## Ga(OH)2F (space group P212121)
vdW-DF3-opt2 results
magnetization M: 0.00 Bohr magnetons per atom

## tetragonal Mn4 N5 V1 (space group #87)
r²SCAN results
maximum local magnetic moment: 3.27 Bohr magnetons
spontaneous magnetization: 0.00 T
absolute DOS spin polarization at E$_F$: 0.00 %